NbPtZn in Cmcm was studied in MACE-MPA-0 (machine-learned potential) (remark: doubtful: it relaxed to a cell whose proportions differ from the given one's by over 8%), where its volume equals 16.4 Å³ per atom.

ZrV$_2$N in P4/nmm was studied in AM05, where its density of states within about 0.2 eV of the Fermi level equals 0.870 states/eV per atom.

Within r2SCAN+rVV10, hafnium indium carbide in R$\bar{3}$m is found to have a formation energy of -0.83 eV per atom.

Within DFT (PBEsol), In$_2$Al$_5$As$_5$Bi$_2$ in R3m is found to have a shear modulus (Hill average) of 27.62 GPa, a Young's modulus (Hill average) of 71.27 GPa, an elastic constant C11 of 98.06 GPa, an elastic constant C12 of 39.52 GPa, an elastic constant C13 of 31.10 GPa and an elastic constant C33 of 109.5 GPa.

MgZn$_2$Sc$_2$O$_6$ in R3m was studied in DFT (PBEsol), where its formation energy equals -2.59 eV per atom.

Within LDA+U, CoIr$_3$Sb$_4$Te$_4$ in R3 is found to have a calculated band gap of 0.49 eV.

PdAu$_2$In in P4/mmm was studied in DFT (PBEsol), where its resistivity times mean free path, ρλ (mean over directions) equals 9.507 10⁻¹⁶ Ω m², its resistivity times mean free path, ρλ (in the basal plane) equals 9.302 10⁻¹⁶ Ω m², its resistivity times mean free path, ρλ (along c) equals 9.944 10⁻¹⁶ Ω m², its Poisson's ratio (Hill average) equals 0.409, its longitudinal speed of sound in a polycrystal equals 3.616 km/s and its transverse speed of sound in a polycrystal equals 1.421 km/s.

Mn$_3$BiI$_3$ in Pm was studied in DFT (PBEsol) (remark: not the ground state), where its density of states within about 0.2 eV of the Fermi level equals 0.902 states/eV per atom, its spin polarisation near the Fermi level equals -91.65 % and its largest spin moment on one atom equals 4.236 μB.

Within HSE06 hybrid DFT, MgCd$_2$HgSeTe$_3$ in Cm is found to have a lattice constant a of 16.84 Å, a lattice constant b of 4.560 Å, a lattice constant c of 7.852 Å, a density of 5.678 g/cm³, a mean distance to the nearest neighbour of 2.736 Å and a β of the conventional cell of 117.8 °.

LaZr$_2$Ga$_2$ in I4/mmm was studied in rVV10 (remark: doubtful: it includes the strain energy of another functional's geometry), where its formation energy equals -0.39 eV per atom.

Within DFT (PBEsol), Ca2Mn3AgGe4 in C222 (remark: doubtful) is found to have a formation energy of -0.33 eV per atom.

orthorhombic NiGe in Pnma (-3% biaxial strain in the (001) plane, other dimensions held) was studied in MACE-MPA-0 (machine-learned potential) (remark: without LO-TO splitting), where its highest zone-center phonon frequency equals 289 cm⁻¹.

YScCu$_6$ in P4/mmm was studied in HSE06 hybrid DFT, where its elastic constant C33 equals 98.68 GPa, its elastic constant C44 equals 10.77 GPa, its Poisson's ratio (Hill average) equals 0.464, its longitudinal speed of sound in a polycrystal equals 3.771 km/s, its transverse speed of sound in a polycrystal equals 0.978 km/s and its elastic Debye temperature equals 133.1 K.

CsRbAsBr5 in Imm2 was studied in BLYP, where its mean electronic relative permittivity equals 3.002 and its long-wavelength refractive index (mean over directions) equals 1.733.

Al$_2$AsSb in R3m (+1% uniaxial strain along [0001]) was studied in DFT (PBEsol), where its calculated smallest direct gap equals 0.418 eV.

SrScS$_2$Cl in C2/m was studied in DD-r2SCANH, where its calculated smallest direct gap equals 4.193 eV.

Within r2SCAN meta-GGA, TiSn5In2O2 in I4/mmm (remark: doubtful: the cell and its end members may not have kept one structure) is found to have an energy of mixing from Ti3InO and Sn3InO in the Pm-3m structure of 0.382 meV/atom.

Within HSE06 hybrid DFT, MnFeZn$_4$ in P4/mmm (+1.6% uniaxial strain along [100]) is found to have a density of states within about 0.2 eV of the Fermi level of 0.256 states/eV per atom, a spin polarisation near the Fermi level of -22.29 % and a largest spin moment on one atom of 4.218 μB.

CdGa$_4$P$_4$Se in R3m (+0.5% uniaxial strain along [0001]) was studied in MACE-MPA-0 (machine-learned potential), where its volume equals 22.4 Å³ per atom.

SnGeSe$_3$ in P2$_1$/c was studied in rVV10, where its volume equals 28.5 Å³ per atom.

Within DFT (PBEsol), Rb$_2$PbCd$_2$Se$_4$ in C2/m is found to have a shear modulus (Hill average) of 13.53 GPa, a Young's modulus (Hill average) of 34.40 GPa, a Poisson's ratio (Hill average) of 0.272, a longitudinal speed of sound in a polycrystal of 2.780 km/s and a transverse speed of sound in a polycrystal of 1.557 km/s.

Ta2WSnS8 in P3m1 was studied in rVV10, where its formation energy equals -0.80 eV per atom.

Within r2SCAN+D3(BJ), Hf$_2$PtSe$_3$STe$_2$ in Cm (+3% biaxial strain in the (001) plane, other dimensions held) (remark: without LO-TO splitting) is found to have a highest zone-center phonon frequency of 339 cm⁻¹.

RuRhPt$_4$Al$_6$ in I4/mmm was studied in HSE06 hybrid DFT, where its formation energy equals -1.15 eV per atom.